First-principles data

Task: estimate the DD-RSH-CAM result for a Re-on-In substitution (ReIn) in InAs (remark: this method missed its lab check).
Answer: lower limit of the stable charge states 0.00 e

Q: What does r2SCAN with HSE06 band edges give for a W-on-Y substitution (WY) in YAG (Al5Y3O12) (remark: the carriers may be the host's own; a charge may not be stable)?
A: The lower limit of the stable charge states is -1 e.

Task: estimate the DD-RSH-CAM result for an Er-on-Zr substitution (ErZr) in ordered Hf0.5Zr0.5O2 (space group #65) (remark: a lower state may be missing; a further charge may be stable; this method missed its lab check).
Answer: lower limit of the stable charge states -1 e

Q: What does r2SCAN with HSE06 band edges give for Mo on Ta's site in B-Ta2O5 (space group C2/c) (remark: a charge may not be stable)?
A: The lower limit of the stable charge states is -3 e.

Task: estimate the r2SCAN with HSE06 band edges result for a W-on-Pb substitution (WPb) in ordered PbZr0.5Ti0.5O3 (space group #160) (site 3a, first coordination shell 9 × O, average site–O distance 2.77 Å) (remark: the carriers may be the host's own; a charge may not be stable; a further charge may be stable).
Answer: lower limit of the stable charge states -4 e

Q: What does r2SCAN+rVV10 with HSE06 band edges give for Mn on W's site in 2H-WSe2 (space group P63/mmc) (remark: a charge may not be stable; a further charge may be stable; this method missed its lab check)?
A: The lower limit of the stable charge states is -2 e.

Task: estimate the DD-RSH-CAM result for a Mo interstitial defect (Mo(i)) in alpha-Al2O3 (space group #167) (remark: a lower state may be missing; this method missed its lab check).
Answer: lower limit of the stable charge states -4 e

Task: estimate the r2SCAN with HSE06 band edges result for an Au interstitial defect (Au(i)) in GaInZnO4 (space group #160) (remark: a further charge may be stable; a lower state may be missing).
Answer: lower limit of the stable charge states 1 e

Q: What does r2SCAN+rVV10 with HSE06 band edges give for an As interstitial defect (As(i)) in ordered GeSe0.75S0.25 (space group #2) (ordered alloy) (remark: a lower state may be missing; a further charge may be stable)?
A: The lower limit of the stable charge states is -1 e.

Task: estimate the DD-RSH-CAM result for a Mo-on-Al substitution (MoAl) in ordered Sc0.125Al0.875N (space group #8) (chemically ordered alloy, 2a site, 4 N neighbors, mean bond length 1.91 Å) (remark: a charge may not be stable).
Answer: lower limit of the stable charge states -2 e

Task: estimate the r2SCAN with HSE06 band edges result for a Re-on-Ga substitution (ReGa) in beta-Ga2O3 (Wyckoff letter i, multiplicity 4, bonded to 6 O, mean bond length 2.00 Å) (remark: a further charge may be stable).
Answer: lower limit of the stable charge states 0.00 e

Task: estimate the DFT-HSE06 result for Mo on Y's site in YAl3N4 (space group Cm) (an ordered alloy) (remark: a charge may not be stable).
Answer: lower limit of the stable charge states -1 e

Task: estimate the DFT-HSE06 result for interstitial C in ZnTe (space group F-43m) (remark: a lower state may be missing; a charge may not be stable; this method missed its lab check).
Answer: lower limit of the stable charge states -2 e

Q: What does DD-RSH-CAM give for Ta on Al's site in Al7BN8 (space group Cm) (an ordered alloy, on the 4b site with 4 N neighbours at a mean 1.90 Å) (remark: the carriers may be the host's own; a charge may not be stable; a further charge may be stable)?
A: The lower limit of the stable charge states is -3 e.

Q: What does DFT-HSE06 give for a Cu-on-W substitution (CuW) in tungstenite (WS2) (space group #194) (remark: a lower state may be missing; this method missed its lab check)?
A: The lower limit of the stable charge states is -2 e.

Q: What does DD-RSH-CAM give for a Be-on-Mo substitution (BeMo) in 2H-MoS2 (remark: a charge may not be stable; a further charge may be stable)?
A: The lower limit of the stable charge states is -2 e.

Q: What does DD-RSH-CAM give for an Al interstitial defect (Al(i)) in Si (remark: a further charge may be stable; a lower state may be missing; this method missed its lab check)?
A: The lower limit of the stable charge states is 0.00 e.

Q: What does DFT-HSE06 give for a C interstitial defect (C(i)) in wurtzite CdS (remark: a lower state may be missing; a further charge may be stable; this method missed its lab check)?
A: The lower limit of the stable charge states is 0.00 e.

Task: estimate the DFT-HSE06 result for a F interstitial defect (F(i)) in tetragonal rutile SnO2 (remark: a lower state may be missing; a further charge may be stable; this method missed its lab check).
Answer: lower limit of the stable charge states -1 e

Task: estimate the r2SCAN with HSE06 band edges result for a W interstitial defect (W(i)) in cubic diamond (C) (remark: a lower state may be missing).
Answer: lower limit of the stable charge states -1 e

Q: What does r2SCAN with HSE06 band edges give for a Ru interstitial defect (Ru(i)) in GaAs (remark: a lower state may be missing; a further charge may be stable)?
A: The lower limit of the stable charge states is 0.00 e.

Q: What does r2SCAN+rVV10 with HSE06 band edges give for Ta on In's site in zinc-blende InSb (space group F-43m) (remark: this method missed its lab check)?
A: The lower limit of the stable charge states is 0.00 e.

Q: What does r2SCAN with HSE06 band edges give for a Ni interstitial defect (Ni(i)) in cubic AlP (remark: a lower state may be missing; a further charge may be stable)?
A: The lower limit of the stable charge states is 0.00 e.

Task: estimate the DFT-HSE06 result for a Cr-on-In substitution (CrIn) in ordered In0.125Al0.875N (space group #8) (ordered alloy) (remark: this method missed its lab check).
Answer: lower limit of the stable charge states -1 e